Computed values

Calculations on BaTi₅O₁₁ (barium titanium oxide) (P2₁/c) with r²SCAN+D3 yield a unit-cell parameter a of 7.519 Å, a unit-cell parameter b of 14.037 Å, a c-axis lattice parameter of 9.898 Å and a crystallographic angle β of 130.24 deg.